DFT results

ScBeSi (P6$_{3}$/mmc, no. 194) by r2SCAN+rVV10 → incompressibility 106 GPa
CaZn$_{2}$Si$_{4}$As$_{6}$ (P3, no. 143) by DFT (r2SCAN) → static ε$_{r}$ 16.1
YHf2N3 (I4/mmm) by DFT (r2SCAN) → formation energy per atom -1.88 eV per atom
Ba$_{4}$P$_{2}$O (Cmce, no. 64) by DFT (r2SCAN) → volume per atom 31.9 Å^3/atom